r2SCAN meta-GGA run on elpasolite Cs₂KYbF₆ finished: ρ = 4.77 g/cm³, formation energy with respect to competing phases = -43 meV/atom, cohesion energy = 4.43 eV per atom
r2SCAN meta-GGA run on LuCuAu in Imm2 finished: magnetization M = 0.00 Bohr magnetons per atom